Compound	Symmetry	System	Functional	Remark	Result
MoO2Cl2 on hexagonal La2O3(0001) after fluorination, bearing 15.0 F per square nanometre	-	undissociated, 0.83 molecules/nm²	rev-vdW-DF2//r²SCAN+rVV10	not checked against measurements; one of several forms of this termination; the surface is metastable, as it has a lower form	adsorption energy (negative if bound) -0.81 eV
β-silicon nitride	P6_3/m, #176	B at the Si position next to a vacancy on the N sublattice, N site, CN = 3 (Si), d_avg = 1.73 Å, M = 0 μB (q = 0), 1 μB (q = -1)	HISS + one-dimensional multiphonon theory with HSE06 coupling	one charge is never the lowest (negative U); from an extrapolated curve; such values missed their lab check badly, and real capture can be far faster	direct multiphonon capture cross-section at 300 K (electron capture at charge 0) 5.3e-16 cm²